PBEsol predicts that the (100) facet of BaPd₅Sb₄ (I4̄, no. 82) has a surface energy of 0.68 J m⁻².

r2SCAN+rVV10 gives Lu₃GaSe₂ (Immm, no. 71) a magnetic moment of 0.00 μB per atom.

Boltzmann equation in the hybrid HSE06 gives anatase hafnium oxide (temperature: 300, grain: 20) an orientationally averaged κph at room temperature from the BTE with HSE06 force constants of 18.55 W m-1 K-1, a smallest principal value of the HSE06 BTE lattice thermal conductivity tensor at room temperature of 10.23 W m-1 K-1, a HSE06 Boltzmann-transport lattice thermal conductivity anisotropy (highest/lowest direction) at room temperature of 2.22, an average phonon broadening relative to mode frequency at room temperature from the BTE with the HSE06 hybrid functional of 1.30 %, a ratio of coherences' conductivity κC to total lattice thermal conductivity at room temperature (Boltzmann equation, HSE06) of 1.00 % and an average lattice thermal conductivity at room temperature for a grain size of 20 nm (HSE06) of 7 W m-1 K-1. Experiment gives HfO2 (phase not stated) a thermal conductivity of 1.73 W/(m K) (ceramic, density 9.0 g/cm3).

r²SCAN gives Sr₂AgO₃ (Immm, no. 71) a G of 51 GPa and a Young modulus of 130 GPa.